Simulation summary

Calculations on an In atom (bonded to 4 O; 3.75 Å from the defect) at interstitial H (charge -1; as H on metal; nearest metals Zn at 1.6 Å, Zn at 1.7 Å, Ga at 2.7 Å, Zn at 3.1 Å and In at 3.1 Å) in low-density amorphous InGaZnO₄ (5.24 g/cm³) with r2SCAN (remark: not checked against measurements; a learned potential made the glass; usually not the lowest form at this charge; without the cell's charged background, about 0.2 eV higher per unit of positive charge; with the core hole its sign may differ) yield an In 1s XPS binding energy shift (initial-state approximation) referenced to the mean of all In sites in the defect-free film of 0.21 eV and an initial-state In 1s core-level binding energy shift relative to the same atom in the defect-free structure of 0.04 eV.